Calculated properties

Compound	Space group	System	Functional	Remark	Density of states within about 0.2 eV of the Fermi level [states/eV per atom]
AuPt₇Sn	Imm2	-	r²SCAN	-	0.864
Al₂Mg₆Sr	P4/mmm	+1.5% (001) biaxial strain, out-of-plane dimension fixed	LDA	doubtful	0.406